DFT results

ZnPbSe2 (space group P3m1, #156)
functional: PBE
electron effective mass: 0.37 m_0